- amorphous InGaZnO₄, O vacancy (charge +1; the missing O was bonded to 3 In and 1 Zn; nearest metals Zn at 1.8 Å, In at 2.0 Å, In at 2.3 Å, In at 2.5 Å and Ga at 3.6 Å): HSE06 (remark: not checked against measurements; a learned potential made the glass) energy measured from the midpoint of the two neighbouring charge states' energies (never thermodynamically stable if positive) 0.75 eV